Computed values

Formula & Symmetry & System & Theory & Remark & min. optical phonon freq. at Γ (imag. as negative) [cm^-1] \\
\hline
Hf$_{2}$GaSb$_{3}$ & No. 115 & 4.5 GPa & HSE06 & - & 84.30 \\
GaBiO4 & Cmmm & - & HSE06 & doubtful & 122.0 \\